TiNi2Al (space group Fm-3m), (110) surface, 8.2 Å film | WC (remark: doubtful: it includes the strain energy of another functional's geometry) | E_surf 2.02 J/m^2